formula; space group; method; result
MgLa4Ag2Zn; R-3m; HSE06 hybrid DFT; "density of states within about 0.2 eV of the Fermi level 0.926 states/eV per atom; shear modulus (Hill average) 16.29 GPa; Young's modulus (Hill average) 43.54 GPa; elastic constant C11 72.74 GPa; elastic constant C12 36.27 GPa; elastic constant C13 25.76 GPa"
NiCuYBaO5; P4mm; revTPSS; density of states within about 0.2 eV of the Fermi level 0.406 states/eV per atom